First-principles data

Al vacancy on Al-terminated L10 TiAl(100), unreconstructed surface, lowest-energy termination by RPBE (remark: the same calculation in r2SCAN missed its lab check on pure metals' adatoms; uses lower magnetic states in which it wasn't relaxed) -> E_m (∥ [010]) 0.91 eV, ΔE_f + ΔE_m for diffusive transport along [010], stoichiometric crystal at 300 °C 1.77 eV, migration energy barrier transverse to [010] 1.70 eV, total activation energy of diffusion (E_form + E_mig), direction perpendicular to [010], stoichiometric crystal at 300 °C 2.56 eV